Task: estimate the r²SCAN result for an extra B atom in amorphous TiN (mean over cells, at the most stable site) (remark: a most stable site has a host atom moved to another place, and a lower one may have been missed; a learned potential made the glass).
Answer: B–host nearest-neighbor distance 1.48 angstrom and coordination number of B 8